Task: estimate the DFT-r2SCAN result for SmEuCuS3 [Pnma].
Answer: shear modulus 35.8 GPa, Young's modulus 89.3 GPa, Poisson ratio 0.25, density 5.83 g/cm³, hydrostatic bulk modulus 58.1 GPa and universal anisotropy index 0.41